Relaxed structures from a DFT study of the gas-phase abstraction Zr(N(CH3)2)4 + OH → Zr(CH3NCH2)(N(CH3)2)3 + H2O

They can include metastable forms and fragments. Learned potentials proposed many of the starting structures.

The reactants' complex (8 C, 25 H, 4 N, 1 O and 1 Zr atoms, doublet), relaxed in ωB97X-D3(BJ):
39
pbc="F F F"
Zr -0.148 0.573 -0.312
C 0.875 -0.264 2.782
H 0.144 -1.023 2.474
H 1.889 -0.71 2.777
H 0.664 0.054 3.82
N 0.82 0.862 1.889
C 1.747 1.911 2.215
H 1.584 2.767 1.548
H 2.787 1.545 2.1
H 1.632 2.221 3.271
C -0.121 -0.496 -3.346
H -0.733 -1.356 -3.692
H 0.041 0.157 -4.229
H 0.859 -0.885 -3.029
N -0.751 0.209 -2.255
C -2.049 0.741 -2.62
H -2.514 1.258 -1.761
H -1.986 1.472 -3.452
H -2.753 -0.056 -2.936
C 2.884 -0.044 -0.556
H 3.534 -0.23 0.326
H 2.833 1.049 -0.706
H 3.404 -0.474 -1.436
N 1.561 -0.593 -0.385
C 1.554 -2.022 -0.189
H 0.52 -2.39 -0.069
H 2.121 -2.326 0.717
H 2.001 -2.562 -1.048
C -2.468 -1.435 0.212
H -1.991 -1.835 -0.697
H -2.482 -2.243 0.972
H -3.525 -1.211 -0.041
N -1.76 -0.262 0.679
C -2.39 0.341 1.833
H -1.858 1.26 2.13
H -2.398 -0.339 2.711
H -3.445 0.619 1.633
O 0.038 2.571 -0.288
H -0.12 3.148 -1.04
